compound & symmetry & functional & bulk modulus [GPa] \\
\hline
SbAsTe$_2$S & P3m1, trigonal & r2SCAN+rVV10 & 34 \\
Ra$_6$Pt$_2$TlBi & Amm2, orthorhombic & r2SCAN+rVV10 & 24 \\
NaLiB$_2$C$_2$ & P-3m1, trigonal & r2SCAN & 151 \\
Pb$_3$Ga$_4$Al$_6$GeO$_{20}$ & C2/m, monoclinic & r2SCAN & 123 \\
Zr$_3$Pt$_3$Sb$_4$ & I-43d, cubic & r2SCAN & 136 \\
GeSi$_2$O$_6$ & P4$_3$2$_1$2, tetragonal & r2SCAN & 18 \\
TmTh$_2$Pt$_2$AgSn$_3$ & Imm2, orthorhombic & r2SCAN+rVV10 & 106 \\
BeAl$_{10}$O$_{16}$ & R3m, rhombohedral & r2SCAN & 215 \\